Simulation summary

harmonic transition-state theory on RPBE//rev-vdW-DF2 gives H abstraction from Si2H6* forming SiH3SiH2* and H* on Rh(211) functionalized with 1.7 acac per nm² (1.78 nm² cell, acac: acetylacetonate) (remark: only an estimate, as no saddle converged) a 300 °C reverse rate constant per site at unit coverages, log10(k/s⁻¹) of -20.5 and a log10(reaction probability per collision from the gas) at 300 °C, site blocking by the layer ignored of -24.5.